Calculated properties

## Al2NiPt5 [I4/mmm, #139]
DFT (PBEsol) results
bulk modulus B0: 243 GPa

## YScO3 (yttrium scandate) [Pmn21, #31]
DFT (PBEsol) results
heat of formation: -3.51 eV/atom

## Ta3W4 [I4/mmm, #139], neutral Ta vacancy (V_Ta) (8-fold site), 35 atoms/cell
hybrid DFT (HSE06) results
N(E) within ~0.4 eV of EF: 0.569 states/eV per atom

## As2CaSrZn [Cmc21, #36]
PET-MAD-S 1.6 (machine-learned potential) results
lowest zone-center optical phonon frequency (negative if imaginary): 79.95 cm^-1